Crystal; Space group; Case; Functional; Work function [eV]
Fe5Pt4Ni; Pmmm; (110) surface, 6.5 Å film; hybrid DFT (HSE06); 4.80
Cu5Rh; Cmmm; (100) facet, 3.7 Å film; HISS; 4.62
Y3Ag2Si4; C2/m; (010) surface, 8.4 Å film; DFT-PBEsol; 3.78
TaNbN2; P-6m2; (11-20) surface, 4.4 Å film; DFT (r2SCAN); 4.14